First-principles data

Crystal, Space group, Case, Method, Remark, Result
Co4Pd3Pt2, C2/m, -, HSE, -, density of states within about 0.2 eV of the Fermi level 0.321 states/eV per atom; spin polarisation near the Fermi level -30.89 %; largest spin moment on one atom 2.391 μB
Mg2Ag3PdAl4, P1, +2.4% uniaxial strain parallel to [100], SCAN, -, density of states within about 0.2 eV of the Fermi level 0.283 states/eV per atom
SbAl2B2As5, R3m, -, r²SCAN, -, density of states within about 0.2 eV of the Fermi level 0.378 states/eV per atom
Cs2RbAgF6, Fm-3m, in the unit cell of Cs2RbCuF6, r²SCAN, "doubtful: a missing or small moment may come from starting with too little spin, or none", density of states within about 0.2 eV of the Fermi level 0.917 states/eV per atom
Mo2GaC, R3m, -, MS2, -, density of states within about 0.2 eV of the Fermi level 0.518 states/eV per atom; mean Fermi velocity 4.595 10⁵ m/s
MoCu, Pmma, -, GGA-PBEsol, -, density of states within about 0.2 eV of the Fermi level 0.744 states/eV per atom; mean Fermi velocity 3.975 10⁵ m/s
NiO2, Fm-3m, -, HSE, "doubtful: a missing or small moment may come from starting with too little spin, or none", density of states within about 0.2 eV of the Fermi level 0.520 states/eV per atom; mean Fermi velocity 3.906 10⁵ m/s
ZrMo3, Fm-3m, -, GGA-PBEsol, -, density of states within about 0.2 eV of the Fermi level 0.782 states/eV per atom; mean Fermi velocity 6.281 10⁵ m/s; shear modulus (Hill average) 75.08 GPa; Young's modulus (Hill average) 202.3 GPa; elastic constant C11 373.1 GPa; elastic constant C12 144.2 GPa
SnGeS3, P-31m, -, rVV10, -, density of states within about 0.2 eV of the Fermi level 0.488 states/eV per atom
ordered Ti1.5Hf1.5V, Immm, -, mBEEF, -, density of states within about 0.2 eV of the Fermi level 1.838 states/eV per atom
AuAgIn2, P3m1, at 4 GPa, BLYP, -, density of states within about 0.2 eV of the Fermi level 0.340 states/eV per atom
Rh4NiCu5, P3m1, ε_biax = -1% in the (0001) plane, HSE, -, density of states within about 0.2 eV of the Fermi level 0.415 states/eV per atom; spin polarisation near the Fermi level -9.68 %; largest spin moment on one atom 1.168 μB
Pb2CoVO6, Fm-3m, in the unit cell of Pb2CoNbO6, mBEEF, -, density of states within about 0.2 eV of the Fermi level 0.380 states/eV per atom; spin polarisation near the Fermi level -97.28 %; largest spin moment on one atom 2.939 μB
MgCo6GaC2, Fm-3m, -3% uniaxial strain parallel to [111], r²SCAN, -, density of states within about 0.2 eV of the Fermi level 0.490 states/eV per atom; spin polarisation near the Fermi level 26.74 %; largest spin moment on one atom 0.949 μB
TiVFeCo, F-43m, +1.6% biaxial strain in the (001) plane, WC, -, density of states within about 0.2 eV of the Fermi level 0.978 states/eV per atom; mean Fermi velocity 2.218 10⁵ m/s; spin polarisation near the Fermi level 62.52 %; largest spin moment on one atom 1.108 μB
kotulskite (PdTe), P6_3/mmc, sheared by +1.5% between the [1-100] and [0001] axes, r²SCAN+SOC, -, density of states within about 0.2 eV of the Fermi level 0.493 states/eV per atom; mean Fermi velocity 5.509 10⁵ m/s; energy relative to the unstrained cell 0.220 meV/atom; shear stress 0.260 GPa
Ti2FeCo2, Immm, +2% uniaxial strain parallel to [001], vdW-DF2, -, density of states within about 0.2 eV of the Fermi level 1.256 states/eV per atom; spin polarisation near the Fermi level -14.42 %; largest spin moment on one atom 1.261 μB
TiAu2, P6/mmm, -, OFR2, -, density of states within about 0.2 eV of the Fermi level 0.689 states/eV per atom; mean Fermi velocity 4.390 10⁵ m/s
B19 MoPt, -, +0.5% uniaxial strain parallel to [100], DFT-LDA, -, density of states within about 0.2 eV of the Fermi level 0.761 states/eV per atom; mean Fermi velocity 3.676 10⁵ m/s
Fe4SnC2Se, P-6m2, on the lattice of V4SnC2Se, r²SCAN, -, density of states within about 0.2 eV of the Fermi level 0.640 states/eV per atom; spin polarisation near the Fermi level -35.29 %; largest spin moment on one atom 2.959 μB
Y2Hg2In, P4/mbm, ε_biax = -3% in the (100) plane, GGA-PBEsol, -, "density of states within about 0.2 eV of the Fermi level 0.656 states/eV per atom; energy relative to the unstrained cell 14.38 meV/atom; mean in-plane stress, positive in tension -2.971 GPa"
Sc2Ir3Sn2, R3m, -, HSE, -, density of states within about 0.2 eV of the Fermi level 0.267 states/eV per atom
nickeline (NiAs), -, -, GGA-PBEsol, -, density of states within about 0.2 eV of the Fermi level 0.564 states/eV per atom; mean Fermi velocity 5.485 10⁵ m/s
Ti5Pt4Au, P4/mmm, -, r²SCAN, -, density of states within about 0.2 eV of the Fermi level 1.085 states/eV per atom; shear modulus (Hill average) 77.69 GPa; Young's modulus (Hill average) 206.2 GPa; elastic constant C11 285.4 GPa; elastic constant C12 142.6 GPa; elastic constant C13 153.3 GPa